cubic cadmium telluride, complex formed by silver replacing cadmium and chlorine replacing tellurium, charge 0, C3v symmetry; PBEsol at r2SCAN's lattice; average Cl–Cd bond length (3 bonds of the defect Cl, 64-site supercell, single k-point): 2.757 Å